First-principles data

DFT-PBE run on Zr3Ta2Si3 in P63/mcm finished: volume per atom = 17.9 Å³ per atom